First-principles data

compound & space group & system & method & antimony Bader net charge at the nearest site to the fault plane [e] & shortest interatomic distance from Sb at the site adjacent to the fault plane (closest site) [Å] & antimony Bader net charge away from the fault (bulk-like site) [e] & dNN(Sb) far from the fault [Å] & ΔV_rel at a site remote from the fault plane [Å^3] \\
\hline
TiSi₂ & Fddd & Sb substituting for Si at the (001) stacking fault, fault vector 1/4[110], cell axes ordered b < a < c & r2SCAN meta-GGA & -0.59 & 2.646 & -0.58 & 2.627 & 9.6 \\